r2SCAN meta-GGA gives a free-standing (110) slab, 4.94 nm thick, of cubic W (space group Im$\bar{3}$m, No. 229) (number of atomic layers N = 22) (remark: this method missed its lab check on elements' work functions) a WF of 4.86 eV.